Calculated properties

Compound; Symmetry; Case; Method; Remark; Isotropic ⁸⁹Y hyperfine coupling a [MHz]; Axial ⁸⁹Y hyperfine coupling b (A∥ = a + 2b) [MHz]
cubic Y2O3; Ia-3; Fe on Y's site, charge +2, spin 3/2, on the Y site with 6 O at a mean 2.28 Å, about S6 symmetry, nucleus: Y with 6 O at 2.21 to 2.42 Å, 3.47 Å from the atom with the most spin, mean of 6 alike; HSE; "hardly checked against measurements for such a metal; the isotropic part lacks core polarization"; -2.33; -0.34